DFT results

According to r2SCAN+rVV10 with HSE06 band edges, the Pm-3m PrMg(110)/Cmce P(010) contact (remark: this method failed a lab check: a barrier's change between two metals on one substrate; 4f levels left out) has a ΦBn of 0.26 eV and a ΦBp of 0.13 eV.

According to dielectric-dependent PBE0, a-Sc0.7Hf0.3O1.65/WS2 monolayer (remark: a learned potential made the glass; this method failed its lab check) has a theoretical band-gap energy of the gate insulator of 5.968 eV.

At the r2SCAN level, S_Ge substitutional impurity at the TiGe2(010)∥Ge(001) interface (1.24 × 10¹⁴ atoms per square centimeter) (remark: the contact is strongly strained; an idealized interface; this method failed its lab check) shows an energy on the Ge site in the third TiGe2 atomic layer relative to the main interface site of 0.60 eV and an energy at the Ge site in bulk TiGe2 relative to the main interface site of 1.16 eV.

According to r2SCAN+rVV10, C2/c SnNb2O6(100)/P21 HfZrO4(10-2) [ferroelectric hafnia (210)] has a W_sep of 0.78 J m⁻², a shortest interatomic distance across the interface of 2.09 angstrom and an interfacial dipole energy of -0.55 eV.

According to r2SCAN+rVV10 with HSE06 band edges, I-42m Cu2ZnGeSe4(001) covered by Pmc21 InGaN2(100) [wurtzite (11-20)] has a valence-band offset (InGaN2 minus Cu2ZnGeSe4) of -0.18 eV and a conduction-band offset (InGaN2 minus Cu2ZnGeSe4) of 0.62 eV.

At the r2SCAN level, the crystalline Mo3NbC4/a-ZrO2 interface (remark: a learned potential made the glass; this method failed its lab check) shows an EWF of 4.129 eV.

At the r2SCAN with HSE06 band edges level, YB12 on diamond(100) (remark: this method failed its lab check) shows a ΦBn of 4.50 eV and a ΦBp of 0.80 eV.

According to r2SCAN+rVV10, P-6m2 WC(10-10)/Pm-3m ScRh3(100) has a W_sep of 4.88 J m⁻², a shortest interatomic distance across the interface of 1.96 angstrom and a Φ(WC) − Φ(ScRh3) of 0.47 eV.

According to r2SCAN+rVV10 with HSE06 band edges, P-4m2 Ga2AsP(001) [zincblende (100)] covered by F-43m BN(100) has a valence-band offset (BN minus Ga2AsP) of -0.87 eV and a conduction-band offset (BN minus Ga2AsP) of 3.16 eV.

According to r2SCAN+rVV10 with HSE06 band edges, P4/nmm SnO(001) covered by P63mc BeO(10-10) has a valence-band offset (BeO minus SnO) of -3.97 eV and a conduction-band offset (BeO minus SnO) of 5.39 eV.

At the r2SCAN+rVV10 level, I-42d ZnSnAs2(110) covered by P-4m2 AlInAs2(100) [zincblende (110)] (remark: not checked against measurements) shows a valence-band offset (AlInAs2 minus ZnSnAs2) of -0.31 eV and a conduction-band offset (AlInAs2 minus ZnSnAs2) of 0.55 eV.

At the dielectric-dependent PBE0 level, amorphous In0.5Y0.5O1.29N0.14 on GaN (remark: a learned potential made the glass) shows a theoretical band-gap energy of the gate insulator of 3.418 eV.

According to r2SCAN, the crystalline Hf3ScN4/a-ZrO2 interface, interfacial oxygen 2 nm⁻² (remark: a learned potential made the glass) has a workfunction of the detached gate metal of 4.797 eV and a W_sep (unrelaxed) of 4.945 J m⁻².

According to HSE06, P-4m2 CdZnTe2(112) [zincblende (110)] covered by I-42d AgInTe2(110), fit 2 (remark: not checked against measurements) has a valence-band offset (AgInTe2 minus CdZnTe2) of 0.21 eV and a conduction-band offset (AgInTe2 minus CdZnTe2) of -0.52 eV.

At the r2SCAN with HSE06 band edges level, α-FeSi2 on Si(100), with N segregation (remark: this method failed its lab check) shows a ΦBn of 0.69 eV and a ΦBp of 0.43 eV.

At the r2SCAN+rVV10 with HSE06 band edges level, P21/c La2Si2O7(011) covered by P4/nmm WO3(001) shows a valence-band offset (WO3 minus La2Si2O7) of -1.48 eV and a conduction-band offset (WO3 minus La2Si2O7) of -6.77 eV.